bare Mo(110) versus amorphous Si2N2O with 1.7 NH2, 3.4 OH and 3.4 NH per nm², initial uptake of MoF6 with no inhibitor, under 10 Pa of precursor by transition-state theory on rev-vdW-DF2//r2SCAN+rVV10 (no better than guessing on published processes) (remark: this method missed its lab check on sticking probabilities; first steps on ideal surfaces, not a film's selectivity; one patch of a glass that a learned potential made; the slab has a lower form; this approach missed its lab check on selectivity; uptake on Mo(110) may be too high) → log10 of the uptake rate on Mo(110) over that on Si2N2O (250 °C) 3.3, log10 of the uptake rate on Mo(110) over that on Si2N2O (400 °C) 3.7, log10 of the uptake rate on Mo(110) over that on Si2N2O (550 °C) 4.0